Simulation summary

* Ta<sub>2</sub>O<sub>3</sub>N (#224): DFT-r2SCAN net magnetic moment μ 0.2 Bohr magnetons per atom
* CsSbH (#12): r²SCAN+rVV10 net magnetic moment μ 0.0 Bohr magnetons per atom
* spinel HgAl<sub>2</sub>S<sub>4</sub>: DFT-HSE06 net magnetic moment μ 0.0 Bohr magnetons per atom
* NaPS<sub>2</sub> (#9): r²SCAN+rVV10 net magnetic moment μ 0.0 Bohr magnetons per atom
* Cu2HgSnSe4 (P-4m2): r²SCAN+rVV10 net magnetic moment μ 0.0 Bohr magnetons per atom
* Mg<sub>2</sub>AsI<sub>6</sub>Br (#147): DFT-HSE06 net magnetic moment μ 0.0 Bohr magnetons per atom
* Sc<sub>3</sub>RhO<sub>6</sub> (#148): DFT-r2SCAN net magnetic moment μ 0.0 Bohr magnetons per atom
* MnFeNi<sub>6</sub> (#123): DFT-r2SCAN net magnetic moment μ 1.3 Bohr magnetons per atom
* Ti4AlSiN2 (P-6m2): DFT-r2SCAN net magnetic moment μ 0.0 Bohr magnetons per atom
* FeGa<sub>2</sub>Al (#113): DFT-r2SCAN net magnetic moment μ 0.0 Bohr magnetons per atom
* SrAgAl3 (I4mm): DFT-r2SCAN net magnetic moment μ 0.0 Bohr magnetons per atom
* Zn<sub>2</sub>InNS<sub>2</sub> (#44): r²SCAN+rVV10 net magnetic moment μ 0.0 Bohr magnetons per atom
* YFeB<sub>4</sub> (#55): DFT-r2SCAN (remark: the magnetic order is undecided) net magnetic moment μ 0.0 Bohr magnetons per atom
* Ho3Fe6Cu2Sn4 (P63mc): DFT-PBEsol (remark: 4f moments left out) net magnetic moment μ 0.0 Bohr magnetons per atom
* Lu7BiMo4O24 (C2): r²SCAN+U net magnetic moment μ 0.0 Bohr magnetons per atom
* InS (#61): DFT-r2SCAN net magnetic moment μ 0.0 Bohr magnetons per atom